DFT results

compound & symmetry & theory & remark & result \\
\hline
potassium disulfide (K$_2$S$_2$) & P$\bar{6}$2m & GW (G₀W₀@r²SCAN) & - & calculated direct gap E$_g$^dir 4.44 eV; VBM quasiparticle weight Z 0.79; Z$_{CBM}$ 0.81 \\
C$_4$H$_{10}$SeSn & P2$_1$/c & r²SCAN+rVV10 & - & electron m* (∥ c) 1.1 m_e; electron effective mass along the b axis 1.2 m_e; effective electron mass along a* 9.2 m_e \\
Sc$_5$MnCu$_4$ & P4/mmm & r2SCAN meta-GGA & - & V$_{zz}$ at the Mn nucleus -1.32 ×10²¹ V/m²; EFG asymmetry (Mn) 0.42; magnitude of e²qQ/h at the Mn site 10.5 MHz; highest nuclear quadrupole resonance frequency of manganese 3.06 MHz \\
BaTl$_2$ & P6$_3$/mmc & r2SCAN meta-GGA & - & stiffness coefficient c$_{11}$ 61.7 GPa; stiffness coefficient c$_{12}$ 30.6 GPa; stiffness coefficient c$_{13}$ 15.6 GPa; stiffness coefficient c$_{33}$ 41.4 GPa; stiffness coefficient c$_{44}$ 27.3 GPa \\
B20 rhodium germanide & - & r2SCAN meta-GGA & - & imaginary dielectric function ε$_2$ (interband only) at 3 eV 13; imaginary dielectric function ε$_2$ (interband only) at 5 eV 12 \\
TaMoB3 & Cmcm & r2SCAN meta-GGA & - & avg. Bader vol. (Ta) 11.0 Å^3; avg. Bader vol. (Mo) 12.8 Å^3; avg. Bader vol. (B) 8.1 Å^3 \\
Rb$_4$InU$_3$O$_{12}$ & I4/mmm & r²SCAN+U & - & magnetic moment 0.05 μB per atom \\
Fe$_2$Ni$_5$Rh$_4$ & C2/m & r2SCAN meta-GGA & - & DOS at the Fermi level 0.83 per eV per atom \\
Cs$_2$Mn$_3$ScF$_{12}$ & R$\bar{3}$m & r²SCAN+U & - & saturation magnetic polarisation J$_s$ 0.53 T \\
Cr$_4$RuIr & F$\bar{4}$3m & r2SCAN meta-GGA & - & volume-specific absorption cross-section σ$_{abs}$/V of a small sphere in H₂O (400–700 nm) 8.0 μm²/μm³; volume-specific absorption cross-section σ$_{abs}$/V of a small sphere in H₂O (700–1350 nm) 2.7 μm²/μm³ \\
ScZnGa & P$\bar{6}$m2 & r2SCAN meta-GGA & metallic, and in good metals electrons carry most of the heat & Pugh's ductility index (B/G) 1.32; longitudinal sound velocity 5.63 km s⁻¹; shear sound velocity 3.45 km s⁻¹; Debye velocity 3.81 km s⁻¹; Debye characteristic temperature 439 K; glass limit of κ$_{lat}$ 1.0 W/(m K) \\
Nb5Sb & Cmmm & r2SCAN meta-GGA & - & real part ε$_1$ of the complex permittivity for 633 nm light -4.8; ε$_2$ at 633 nm 28 \\
CaAg6Ge2 & P4/mmm & r2SCAN meta-GGA & - & spectral reflectance R(λ) at 450 nm 58 %; spectral reflectance R(λ) at 550 nm 61 %; spectral reflectance R(λ) at 633 nm 61 %; spectral reflectance R(λ) at 650 nm 62 % \\
PdPt$_2$Sn$_4$ & C2/m & r2SCAN meta-GGA & - & imaginary dielectric function ε$_2$ (interband only) at 3 eV 14; imaginary dielectric function ε$_2$ (interband only) at 5 eV 7.3 \\
Sc8NiZn2 & C2/m & r2SCAN meta-GGA & - & magnitude of e²qQ/h at the Zn site 13.0 MHz; highest nuclear quadrupole resonance frequency of zinc 3.80 MHz \\
La$_2$Fe$_2$Si$_2$B & C2/m & r2SCAN meta-GGA & - & 3p-projected electron count per Si site in the occupied bands 2.9; normalized first moment of the occupied Si 3p projected density of states about E$_F$ -2.66 eV; 2p-projected electron count per B site in the occupied bands 2.4; normalized first moment of the occupied B 2p projected density of states about E$_F$ -2.33 eV \\